Computed values

Calculations on MgZn3O4 (R3m) (-1.5% biaxial strain in the (10-10) plane) with PET-OMAD-S (machine-learned potential) yield a cell volume per atom of 12 Å^3/atom.

With MACE-MPA-0 (machine-learned potential), we obtain for tetragonal AgZnPt2 (P4/mmm) (-1% (001) biaxial strain) a lowest q = 0 optical phonon frequency ν_opt (minus sign if imaginary) of 92.42 cm⁻¹.